According to PBEsol on r2SCAN geometries, vacancy-assisted vanadium migration in cubic Ru1 Si1 (Pm-3m, #221) (on Si's site, paired with a vacancy of Si) (remark: not checked against measurements; the lone guest isn't fully relaxed; a moment differs between the k-meshes) has a binding energy of the solute–vacancy pair (positive values mean binding) of 0.11 eV.

According to PBEsol on r2SCAN geometries, vacancy-assisted Pd migration in cubic Al1 Os1 (Pm-3m, #221) (on Al's site, paired with a vacancy of Al) (remark: not checked against measurements; a lower, disordered structure isn't counted; in the lowest pair an atom of Os has filled the Al vacancy and left its own site empty) has a binding energy of the solute–vacancy pair (positive values mean binding) of 0.47 eV.